DFT results

crystal	space group	case	functional	remark	result	observed
monoclinic BaNaSi4	P2/m, no. 10	-	WC	-	E_f -0.23 eV/atom	-
hexagonal YLuRu6C4	P6/mmm, no. 191	(0001) in-plane biaxial strain of +2.25%, no out-of-plane cell relaxation	PBEsol	-	density of states within about 0.4 eV of the Fermi energy 0.481 states/eV per atom; ΔE vs. the undeformed cell 21.73 meV per atom; mean in-plane normal stress in the tension-positive convention 12.71 GPa	-
monoclinic Pb2SnTiO6	P21/c, no. 14	-	LDA	doubtful	conduction-band effective mass 0.65 m_e	-
tetragonal Mn3Pt	P-4m2, no. 115	(001) in-plane biaxial strain of -2.25%, no out-of-plane cell relaxation	r2SCAN	-	density of states within about 0.4 eV of the Fermi energy 0.652 states/eV per atom; largest single-site spin moment (m_max) 3.358 Bohr magnetons	unstrained Mn3Pt (phase not stated): ordered moment 3 μB (for Mn, triangular structure, neutron diffraction)
tetragonal NaMo2O4	I41/amd, no. 141	-	PBEsol	-	V/N 11.5 A^3/atom	-
MgCdGe2P4	I-4	-	vdW-DF	-	harmonic mean of the directional hole effective masses 0.266 m_e	-
orthorhombic Ga2Al2AsP3	Fmm2, no. 42	-1% uniaxial deformation along [010]	PBE	-	lattice parameter along the a axis 7.873 angstrom; length of lattice vector b 7.792 angstrom; unit-cell parameter c 11.16 angstrom; volumetric mass density 3.503 g/cm3; average nearest-neighbor distance ⟨dNN⟩ 2.391 angstrom; minimum first-shell coordination distance d_min of Ga 2.387 angstrom	-
orthorhombic LiCaAlP2	Pmmm, no. 47	-	PBE	doubtful	density of states within about 0.2 eV of the Fermi energy 0.462 states/eV per atom	-
cubic Sr2TiSnO6	Fm-3m, no. 225	at the lattice parameters of Ba2TiSnO6	HSEsol	-	calculated energy band gap 4.18 eV	-
orthorhombic VTaSi2	Pmmm, no. 47	under an applied pressure of 20 GPa	revPBE	-	density of states within about 0.2 eV of the Fermi energy 0.577 states/eV per atom	-
Au2AgPd	P-6m2	-	r2SCAN	-	calculated energy band gap 0.00 eV	-
Ti2Si3C5	P3m1	+0.5% uniaxial strain along [0001]	PBEsol	without LO-TO splitting	highest-frequency Γ mode without LO–TO splitting 845 cm-1	-
Sn2PtS4Se2	-	two-dimensional (2D) nanosheet, isotropic in-plane strain of +1.6%	PBE	-	lowest optical-branch frequency at the BZ center (negative for an imaginary mode) 55.13 cm-1	-
VOBr	-	two-dimensional (2D) nanosheet, at the lattice parameters of TiOBr	PBEsol	-	magnetic moment per atom 0.67 μ_B/atom	-
trigonal Al3NPAs	P3m1, no. 156	-1.5% uniaxial deformation along [0001]	vdW-DF-cx	-	V/N 17.9 A^3/atom	-
rhombohedral RuMoN2	R-3m, no. 166	-	PBE+SOC	-	density of states within about 0.2 eV of the Fermi energy 0.719 states/eV per atom; average Fermi velocity 4.374 10⁵ m/s	-
tetragonal TaW2Co2	I4/mmm, no. 139	-	PBE	-	V/N 14.3 A^3/atom	-
trigonal MgCdHgSe3	P3m1, no. 156	(11-20) in-plane biaxial strain of +1.6%, no out-of-plane cell relaxation	PBEsol+D3(BJ)	-	calculated energy band gap 0.32 eV	-
Ga2AlN3	P3m1	+1.6% uniaxial strain along [0001]	PBEsol	-	ΔE vs. the undeformed cell 3.225 meV per atom; uniaxial stress (tension positive) 5.969 GPa	-
trigonal CdMn2Te3	P3m1, no. 156	-	PBEsol	doubtful: it includes the strain energy of another functional's geometry	E_f -0.08 eV/atom	-
hexagonal CuAl3	P63/mmc, no. 194	-	PBE	doubtful	density of states within about 0.2 eV of the Fermi energy 0.389 states/eV per atom	-
hexagonal MoSSe	P-6m2, no. 187	P-6m2-ordered, unlike-pair fraction 30%	PBE+D3(BJ)	-	V/N 18.4 A^3/atom	-
monoclinic BiSe2	C2/m, no. 12	at the lattice parameters of BiS2	r²SCAN+D3(BJ)	-	calculated smallest direct gap 0.916 eV	-
PbSeO3	-	sheet, +3% biaxial strain in its plane	PBE	-	calculated energy band gap 3.53 eV	-